Computed values

With r2SCAN, we obtain for the (11-20) surface of Nb2Mo3 in R-3m (9.0 Å film) a work function of 4.42 eV.

With rev-vdW-DF2, we obtain for the (110) face of TaRu$_3$Ge$_2$ in P4/mmm (8.5 Å thick) a work function of 4.82 eV.

Calculations on the (110) face of Ba$_2$Mg$_3$Pt$_2$ in C2/m (8.0 Å thick) with PBEsol yield a work function of 2.52 eV.

With PBEsol, we obtain for the (11-20) face of Au$_2$Sb in P6$_3$/mmc (4.2 Å thick) a work function of 4.75 eV.

Calculations on the (10-10) surface of PdNi3 in R-3m (3.7 Å film) with PBEsol+SOC yield a work function of 4.97 eV.

Calculations on the (110) face of ordered Sr$_{0.5}$Ca$_{0.5}$Ag in P4/mmm (10.6 Å thick) with HSE06 yield a work function of 2.64 eV.

Calculations on a film, in (0001) orientation, of Nb$_4$W$_3$ (≈13-Å-thick layer, film plane {111} in the underlying cubic frame, outermost W exchanged for Mo) with r2SCAN yield a work function of 4.05 eV.

Calculations on a film, in (100) orientation, of Pt$_5$Ag$_6$ (≈9-Å-thick layer, film plane {211} in the underlying cubic frame, outermost Pt exchanged for Pd) with r2SCAN yield a work function of 4.68 eV.

With PBEsol, we obtain for the (100) face of W$_2$NiP$_3$ in C2/m (12.1 Å thick) a work function of 4.72 eV.

With LDA, we obtain for the (0001) surface of TiZn6 in R-3m (6.9 Å film) a work function of 3.07 eV.

Calculations on the (100) face of CaPtCuGa$_2$ in I-4m2 (6.2 Å thick) with vdW-DF-cx yield a work function of 3.44 eV.

Calculations on a substitutional Sc impurity at the Ti site in a sheet of TiSn$_2$S$_6$ (1 in every 4 substituted) with LDA (remark: doubtful) yield a work function of 6.91 eV.